LaSmTa2O8 (P21) was studied in r²SCAN (remark: 4f moments left out), where its net spin moment equals 0.00 μB per atom.
Cu₂CdSiSe₄ (I4̄2m) was studied in r²SCAN, where its net spin moment equals 0.00 μB per atom.